Crystal & Space group & Case & experiment & Theory & Remark & Result \\
\hline
TlGeP & P3m1 & on the lattice of AlGeP & - & HSE06 hybrid DFT & - & theoretical band gap 0.76 eV \\
tetragonal Al₂AuTi & P4/mmm & - & - & vdW-DF3-opt1 & - & formation energy -0.53 eV/atom \\
tetragonal Cd₂GeO₄ & I-42m & - & - & MACE-MPA-0 (machine-learned potential) & - & bulk modulus 61 GPa \\
Au2InZn3 & P-4m2 & - & - & DFT (PBEsol) & - & formation energy -0.13 eV/atom \\
cubic AlTaTiW & F-43m & - & - & SOGGA & - & mean Fermi velocity 2.013 10⁵ m/s; shear modulus (Hill average) 65.04 GPa; Young's modulus (Hill average) 175.5 GPa; elastic constant C11 239.6 GPa; elastic constant C12 171.4 GPa; elastic constant C44 100.0 GPa \\
In3Al2As5 & I-4m2 & - & - & r2SCAN meta-GGA & without LO-TO splitting & highest zone-center phonon 363 cm-1 \\
orthorhombic CaO₄Se & Pmn2₁ & - & CaO4Se (phase not stated): formation enthalpy -1.9171 eV/atom (298 K) & HSE06 hybrid DFT & doubtful: it includes the strain energy of another functional's geometry & formation energy -1.71 eV/atom \\
tetragonal CuRh & P4/nmm & - & - & r2SCAN meta-GGA & - & density of states within about 0.2 eV of the Fermi level 0.936 states/eV per atom; mean Fermi velocity 2.991 10⁵ m/s; shear modulus (Hill average) 87.57 GPa; Young's modulus (Hill average) 230.3 GPa; elastic constant C11 329.2 GPa; elastic constant C12 140.3 GPa \\
trigonal HfV₅ & P-3m1 & - & - & PET-MAD-S 1.6 (machine-learned potential) & - & shear modulus (Hill average) 17.85 GPa; Young's modulus (Hill average) 51.15 GPa; elastic constant C11 153.2 GPa; elastic constant C12 135.2 GPa; elastic constant C13 96.29 GPa; elastic constant C33 183.2 GPa \\
monoclinic Ag₂NiO₄Pd & P2/m & ε_biax = -1% in the (001) plane & - & r2SCAN+rVV10 & - & volume 12.2 Å³/atom \\
monoclinic Au₄ScY & C2/m & - & - & DFT (PBEsol) & without LO-TO splitting & highest zone-center phonon 237 cm-1 \\
orthorhombic Ba₂P₂Zn & Ibam & - & - & PET-MAD-S 1.6+D3(BJ) (machine-learned potential) & - & formation energy -1.15 eV/atom \\
monoclinic Al₃CoY₂ & Cm & - & - & DFT (PBEsol) & - & bulk modulus 86 GPa \\
tetragonal ordered PdIn₀.₅Al₀.₅ & P4/mmm & - & - & HSE06 hybrid DFT & - & elastic Debye temperature 303.8 K \\
rhombohedral Fr₄Sb₂Zn & R-3m & - & - & HSE06 hybrid DFT & - & theoretical smallest direct gap 1.205 eV \\
orthorhombic AlAs₄BIn₂ & Amm2 & ε_biax = +1.5% in the (001) plane & - & N12 & - & energy relative to the unstrained cell 3.091 meV/atom; mean in-plane stress, positive in tension 1.515 GPa \\
tetragonal AlP & P4₂/mnm & uniaxial [001] strain of -3% & - & r2SCAN meta-GGA & - & energy relative to the unstrained cell 8.705 meV/atom; uniaxial stress, positive in tension -4.358 GPa \\
orthorhombic Ge₆Ta₂Ti & C222 & - & - & optPBE-vdW & - & volume 16.5 Å³/atom \\
RuSn2 & I4/mcm & - & - & DFT (PBEsol) & - & formation energy -0.19 eV/atom \\
rhombohedral Ag₂F₆Pt & R-3 & +2.25% [1-100]/[0001] shear strain & - & DFT (PBEsol) & without LO-TO splitting & highest zone-center phonon 555 cm-1 \\
orthorhombic BaCdLa₂O₅ & Immm & at the lattice parameters of BaMgLa₂O₅ & - & r2SCAN meta-GGA & - & theoretical band gap 1.64 eV \\
rhombohedral O₆ScY₃ & R-3 & uniaxial [11-20] strain of -2% & - & HISS & - & theoretical smallest direct gap 6.992 eV \\
orthorhombic GeO₈Ti₂Zr & Cmmm & - & - & rigid-ion Morse (force field) & - & volume 10.8 Å³/atom \\
tetragonal AsO₂SbY₂Zn₂ & P4mm & - & - & DFT (PBEsol) & - & bulk modulus 78 GPa \\
monoclinic Cl₂HfI₄Rb₂ & C2/m & uniaxial [100] strain of +1% & - & HSEsol & - & theoretical smallest direct gap 3.281 eV; energy relative to the unstrained cell 0.226 meV/atom; uniaxial stress, positive in tension 0.195 GPa \\
TaMoSSe3 & P3m1 & - & - & DFT-LDA & - & density of states within about 0.2 eV of the Fermi level 0.457 states/eV per atom \\
triclinic LiS & P-1 & - & - & DFT-LDA & - & theoretical band gap 1.47 eV \\
O1-NiO₂ & - & uniaxial [1-100] strain of +0.75% & - & r2SCAN+D3(BJ) & - & mean transverse strain -0.219 % \\
cubic Lu₂O₇Pb₂ & Fd-3m & at the lattice parameters of Lu₂Sn₂O₇ & - & DFT (PBEsol) & doubtful & mean electronic relative permittivity 5.676; long-wavelength refractive index (mean over directions) 2.382 \\
triclinic AlAsIn₃P₂Sb & P1 & - & - & DFT (PBEsol) & - & volume 26.7 Å³/atom \\
rhombohedral Co₃NbNiTa & R3m & - & - & HSE06 hybrid DFT & - & volume 12.4 Å³/atom \\
tetragonal PdTi₃ & I4/mmm & - & - & rev-vdW-DF2 & - & formation energy -0.25 eV/atom \\